Calculated properties

freestanding ZrO2 membrane with (110) faces and 6 cation layers, derived from the tetragonal P42/nmc polymorph, indexed on a 3.6 × 3.6 × 5.2 Å cell, with 1 HCl taken up on each face per 26 Å² cell by one-shot HSE06 on r2SCAN+rVV10 orbitals and geometries (remark: not checked against measurements; the bare film is only metastable; it may have no barrier to the lower form; only metastable) -> total-energy change on adsorption per HCl added to the pristine slab (negative if stabilizing) -1.608 eV